Simulation summary

| Crystal | Space group | System | Method | Result |
|---|---|---|---|---|
| Hf3Br2Cl4 | P3m1 | -2.25% biaxial strain parallel to (0001) | HSE06+D3 | calculated energy gap 1.0 eV |
| He (helium) | Im-3m | at 2 GPa | LDA+SOC | electron effective mass m* 0.98 m0 |
| CF4 (tetrafluoromethane) | Cmc2_1 | at 3 GPa | r²SCAN+D3(BJ) | electron effective mass m* 0.66 m0 |
| GdCoPbSi2 | Aem2 | - | PBEsol | mass density 8.590 g/cm³; mean distance to the closest neighbouring atom 2.406 Å; lattice parameter a 6.288 Å; cell length b 6.091 Å; unit-cell parameter c 9.681 Å |